Computed values

The reaction [C2H3O2]* + Mo(PhEt)2 → [C2H3O2]Mo(PhEt)* + PhEt (Mo(PhEt)2 = bis(ethylbenzene)molybdenum) at a full inhibitor layer of acetic acid (bound by AcOH + OH* → C2H3O2* + H2O; 3.4 per nm²), less one molecule per cell, on amorphous SiO₂ with 4.1 OH/nm² (surface cell area 1.45 nm², p = 10 Pa) was studied in transition-state theory on rev-vdW-DF2//r²SCAN+rVV10 (remark: not checked against measurements; a structure isn't fully relaxed; from a constrained structure, not a true saddle; one patch of a glass that a learned potential made; the constraint may raise the top; the products lie above the transition state; the separated products may be too high; the slab has a lower form; with estimated vibrations), where its log10(r_net / s⁻¹) per site at 150 °C, competing reactions neglected equals -17.0, its log10(r_net / s⁻¹) per site at 250 °C, competing reactions neglected equals -13.6 and its log10(r_net / s⁻¹) per site at 350 °C, competing reactions neglected equals -11.4.